Computed values

Crystal, Case, Theory, Remark, Result
[Zr(C5H7O2)2(OH)2](aq), "distorted octahedral, singlet, ligand bound by 4 carbonyl O; ligand, in any protonation state: acetylacetonate", B3LYP-D4/C-PCM with no outer waters, -, highest harmonic wavenumber 3852 cm-1
amorphous In-Ga-Zn oxide (In:Ga:Zn = 3:2:1), "Zn atom (neighbours O at 1.98, 1.98, 1.99, 2.05 and 2.29 Å; nearest metal Ga at 2.93 Å), defect-free, quenched sample 5", r2SCAN ΔSCF, not checked against measurements; a learned potential made the glass, core-level Zn 2p binding-energy shift (relative to its element's mean in the defect-free film) -0.20 eV
amorphous In-Ga oxide (In:Ga = 1:1), O atom (of those within 4 Å) whose 1s level changes most at an O vacancy (charge +2), r2SCAN with half a core hole, such values missed their lab check; a learned potential made the glass; some sites aren't minima in HSE06; some sites include a lasting rearrangement of the glass, "shift of the centroid of the O K-edge absorption (relative to the same atom without the defect, mean over 38 sites) -0.09 eV; shift of the centroid of the O K-edge absorption (relative to the same atom without the defect, lowest of 38 sites) -0.62 eV; shift of the centroid of the O K-edge absorption (relative to the same atom without the defect, highest of 38 sites) 0.48 eV; scatter (1σ) of the shift of the centroid of the O K-edge absorption (over 38 sites) 0.25 eV; shift of the centroid of the O K-edge absorption (relative to the same atom without the defect, mean over the 10 sites where it's bonded to 2 In and 1 Ga) -0.10 eV; shift of the centroid of the O K-edge absorption (relative to the same atom without the defect, mean over the 3 sites where it's bonded to 2 In and 2 Ga) -0.23 eV"
Zn4 cluster on Co(0001), "lowest-lying isomer found, unreacted with the support", r2SCAN+rVV10, "this method missed its lab check; a larger cell may hold a lower, longer shape; the program warned about an electronic state; a cluster changed between flat and heaped in this method", binding energy per atom against isolated adatoms (positive if bound) 0.06 eV; energy to detach one atom as an isolated adatom 0.14 eV; energy per atom relative to the bulk metal -0.14 eV; binding energy per atom against free atoms (positive if bound) 1.83 eV; energy to split into adsorbed clusters of 2 and 2 atoms 0.29 eV